{"compound": "ReMgSr2O6", "space_group": "Fm-3m", "method": "PBE", "heat of formation [eV atom⁻¹]": -2.46}
{"compound": "ordered Pb3Cd0.5Zn0.5Se4", "space_group": "P2/m", "method": "PBE", "heat of formation [eV atom⁻¹]": -0.52}